Calculated properties

Compound; Symmetry; System; Functional; Remark; Result
NiBe; -; slab model of the (110) surface, approximately 11 Å thick, with Ti on the outermost Be sites; optB88-vdW; -; WF 3.8 eV
MoGe (001); P2_13; 7.4-Å-thick slab; PBE; -; WF 4.0 eV
CoCuSr4N4 (100); C2/m; 12.4-Å-thick slab; PBE; -; electron affinity χ 1.2 eV
Al2RhRu3Ti2; I-4m2; neutral antisite ruthenium on the rhodium sublattice (Ru_Rh), calculated in a cell of 32 atoms; PBE; doubtful; electronic DOS in a window of about ±0.4 eV centered on the Fermi energy 0.497 states/eV per atom